Crystal, Functional, Remark, Result
amorphous Ge14Te73Se13, r²SCAN+rVV10, a learned potential made the glass; its conductivities tend to be high, Cahill–Pohl κ_min at 300 K 0.23 W m⁻¹ K⁻¹; high-T Cahill-Watson-Pohl minimum thermal conductivity 0.24 W m⁻¹ K⁻¹; P-wave velocity VP 2.18 km s⁻¹; transverse sound velocity 1.18 km s⁻¹
amorphous Si0.54Ca0.37B0.09O0.744N0.561, r²SCAN, a learned potential made the glass, static relative permittivity 9.242
amorphous (Nb2O5)0.504(TiO2)0.301(PbO)0.195, r²SCAN+rVV10, a learned potential made the glass, density 4.74 g/cc
amorphous Ge20Sb22Se43S15, r²SCAN, a learned potential made the glass, static relative permittivity 17.023